Calculated properties

r2SCAN+rVV10 run on Tl2WF6 (I4/mmm) (remark: the magnetic order is undecided) finished: net moment = 0.22 μB per atom